DFT results

Formula & Case & Functional & Remark & Shortest Ru-Al distance from the solute [Å] & Shortest Ru-Cu distance from the solute [Å] & Bader charge of the ruthenium solute [e] & Volume of the Voronoi polyhedron around the Ru solute [Å^3] \\
\hline
Ru on the Cu sublattice at the coincidence-matched interface of Al-terminated θ-CuAl$_2$(001) and bilayer graphene & most stable solute position, coverage one atom per 1.08 nm², 3:20 matching of surface cells, rotation 15°, graphene strain 3.5% and -0.4% & r2SCAN+rVV10 & an idealized interface, with no sites tried inside the graphene & 2.46 & 2.55 & -4.28 & 13.7 \\